Simulation summary

r2SCAN+rVV10 gives the reaction HfCp2Me2 → Hf(C5H5)2Me* + Me* (HfCp2Me2 = bis(cyclopentadienyl)dimethylhafnium) at a full inhibitor layer of butanethiol (bound by BuSH → C4H9S* + ½ H2; 6.1 per nm²), less one molecule per cell, on W(110) (clean surface) (1.48 nm² periodic slab model) (remark: not checked against measurements; from a constrained structure, not a true saddle; the reference layer relaxed to a lower form) an apparent barrier (transition state vs. separated reactants) of 3.98 eV and a ΔE‡ (from the adsorbed state) of 4.55 eV.

transition-state theory on rev-vdW-DF2//r2SCAN+rVV10 predicts that the reaction Ru(cymene)(chd) → Ru(chd)* + cymene* (Ru(cymene)(chd) = (1,3-cyclohexadiene)(p-cymene)ruthenium) at a full inhibitor layer of aniline (bound by aniline → C6H6N* + ½ H2; 4.5 per nm²), less one molecule per cell, on TiN (100), bare (supercell area 1.78 nm², p_gas = 10 Pa) (remark: not checked against measurements; from a constrained structure, not a true saddle; its electronic state is in doubt; the inhibitors move aside, over an unknown barrier; with estimated vibrations) has a log k (base 10, k in s⁻¹) for the surface reaction from the adsorbed state at 250 °C of -40.8.

transition-state theory on r2SCAN+rVV10 predicts that the reaction Ru(EtCp)2 → C14H17Ru* + H* (by C-H scission; Ru(EtCp)2 = bis(ethylcyclopentadienyl)ruthenium) at a full inhibitor layer of acetic acid (bound by AcOH + OH* → C2H3O2* + H2O; 3.8 per nm²) on model Ru native oxide: disordered RuO2 overlayer on Ru(0001), 3.8 OH per nm² (supercell area 1.57 nm², p_gas = 10 Pa) (remark: not checked against measurements; an unconfirmed saddle; one patch of a glass that a learned potential made; the product can fall back, so it assumes a further step that takes 1 s; with estimated vibrations) has a log10 of the net rate per site in s⁻¹ at 150 °C, ignoring competing reactions of -12.1, a log10 of the net rate per site in s⁻¹ at 250 °C, ignoring competing reactions of -12.6 and a log10 of the net rate per site in s⁻¹ at 350 °C, ignoring competing reactions of -12.9.

transition-state theory on rev-vdW-DF2//r2SCAN+rVV10 predicts that tricarbonyl(trimethylenemethane)ruthenium adsorbed on a full inhibitor layer of aniline (bound by aniline → C6H6N* + ½ H2; 4.0 per nm²), less one molecule per cell, on (2×2) oxygen-covered Ru(0001) surface (¼ ML in threefold hcp sites) (1.76 nm² periodic slab model) (remark: not checked against measurements; with estimated vibrations) has an Arrhenius E_a for molecular desorption at 250 °C of 0.71 eV, a log10(k_des/s⁻¹) for molecular desorption at 150 °C of 9.1, a log10(k_des/s⁻¹) for molecular desorption at 250 °C of 10.7 and a log10(k_des/s⁻¹) for molecular desorption at 350 °C of 11.8.

HSE06-D3(BJ)//r2SCAN+rVV10 gives the reaction O-H* + Ru(acac)2(CO)2 → O-Ru(acac)(CO)2* + Hacac (Ru(acac)2(CO)2 = bis(acetylacetonato)dicarbonylruthenium) at a full inhibitor layer of acetic acid (bound by AcOH + OH* → C2H3O2* + H2O; 0.7 per nm²) on methylated amorphous SiO2 with 2.8 × 10¹⁴ Si-CH3/cm² and 1.4 × 10¹⁴ OH/cm² (SiOCH model) (1.45 nm² periodic slab model) (remark: not checked against measurements; from a constrained structure, not a true saddle; one patch of a glass that a learned potential made; the slab may have a lower form; the top may be a constrained point on the way into the layer) an apparent barrier (transition state vs. separated reactants) of 0.99 eV and a ΔE_TS = E_TS(with inhibitor) − E_TS(without inhibitor), best site on each surface of 0.92 eV.

transition-state theory on r2SCAN+rVV10 gives the reaction Ru(EtCp)2 → C14H17Ru* + H* (by C-H scission, and then H2O leaves to the gas; Ru(EtCp)2 = bis(ethylcyclopentadienyl)ruthenium) at a full inhibitor layer of (dimethylamino)trimethylsilane (bound by SiMe3(NMe2) + H* → SiC3H9* + C2H7N; 2.7 per nm²) on Mo native oxide, modeled as a-MoO3 with 4.1 OH/nm² (supercell area 1.46 nm², p_gas = 10 Pa) (remark: not checked against measurements; one patch of a glass that a learned potential made; with estimated vibrations) an E_a for desorption of the gaseous product (Arrhenius, 250 °C) of 0.92 eV, a lg(A/s⁻¹), desorption of the gaseous product, T = 250 °C of 12.7 and a decadic logarithm of the rate constant for release of the gaseous product from the surface in s⁻¹ at 250 °C of 3.8.

optB88-vdW//r2SCAN+rVV10 predicts that the reaction [C7H17NO2Si]H* + Hf(NMe2)4 → [C7H17NO2Si]Hf(NMe2)3* + HNMe2 (Hf(NMe2)4 = tetrakis(dimethylamido)hafnium) at a full inhibitor layer of (3-aminopropyl)triethoxysilane (bound by APTES + H* → SiC7H18NO2* + C2H6O; 1.7 per nm²), less one molecule per cell, on a-HfO2 with a surface OH coverage of 6.7 per nm² (1.19 nm² periodic slab model) (remark: not checked against measurements; one patch of a glass that a learned potential made; the reference layer relaxed to a lower form) has an apparent barrier (transition state vs. separated reactants) of 0.07 eV, a ΔE‡ (from the adsorbed state) of 1.70 eV, a reaction energy to the adsorbed products, relative to the separated reactants of -0.76 eV and an overall reaction energy, separated reactants to separated products of -0.18 eV.

optB88-vdW//r2SCAN+rVV10 predicts that bis(ethylcyclopentadienyl)ruthenium adsorbed on Cu(100) (clean surface) (1.01 nm² periodic slab model) (remark: not checked against measurements; crowded by its periodic images) has an energy of molecular adsorption, with negative values meaning bound of -1.04 eV.

transition-state theory on HSE06-D3(BJ)//r2SCAN+rVV10 predicts that the reaction O-H* + MoO2Cl2 → O-MoO2Cl* + HCl at a full inhibitor layer of 3-hexyne (bound by hexyne + H* → C6H11*; 2.8 per nm²) on (0001) surface of wurtzite CoO bearing 5.7 bridging OH groups per square nanometre, representing cobalt native oxide (supercell area 1.40 nm², p_gas = 10 Pa) (remark: not checked against measurements; a higher saddle may lie on the way; an unconfirmed saddle; with estimated vibrations) has an activation energy of the reaction from the adsorbed state, from the local Arrhenius slope at 400 °C of 1.05 eV, a log k (base 10, k in s⁻¹) for the surface reaction from the adsorbed state at 400 °C of 4.1 and a log10 of the reaction probability at 400 °C of -10.4.